DFT results

Crystal & Symmetry & System & Theory & Remark & Result \\
\hline
Zr2SSe3 & Pmm2 & - & GFN1-xTB (tight binding) & doubtful: it relaxed to a cell whose proportions differ from the given one's by over 8% & DOS within ~0.4 eV of E$_F$ 0.961 states/eV per atom \\
TaSn2Pt2Se10 & P-3m1 & - & r2SCAN+D3(BJ) & - & DOS within ~0.4 eV of E$_F$ 0.196 states/eV per atom \\
Ta4Te7S & Pm & +3% biaxial strain in the (001) plane & r2SCAN+D3(BJ) & - & DOS within ~0.4 eV of E$_F$ 0.520 states/eV per atom; strain energy E$_s$ 20.30 meV per atom; average in-plane normal stress (+ tensile, − compressive) 4.005 GPa \\
Ru$_2$Bi$_3$ScO$_9$ & C2/m & - & DFT-PBEsol & - & DOS within ~0.4 eV of E$_F$ 0.441 states/eV per atom; spin polarization near the Fermi level -29.82 %; highest spin moment of any atom 0.623 μB \\
Co2Ir3NiAl6 & Pm & - & DFT-r2SCAN & - & DOS within ~0.4 eV of E$_F$ 0.263 states/eV per atom; spin polarization near the Fermi level 24.66 %; highest spin moment of any atom 0.931 μB \\
PtMnBa$_2$N & P4/mmm & at 4 GPa & DFT-r2SCAN & doubtful: the average over energy may be far from the value at the Fermi level itself, and can even change the other way & DOS within ~0.4 eV of E$_F$ 0.297 states/eV per atom \\
HgSn$_2$Cd$_2$Te$_5$ & P-1 & - & DFT-PBEsol & - & DOS within ~0.4 eV of E$_F$ 0.281 states/eV per atom \\
Ge3Si2C & P3m1 & -2% biaxial strain in the (10-10) plane & DFT-PBEsol & - & DOS within ~0.4 eV of E$_F$ 0.148 states/eV per atom; strain energy E$_s$ 9.524 meV per atom; average in-plane normal stress (+ tensile, − compressive) -4.289 GPa \\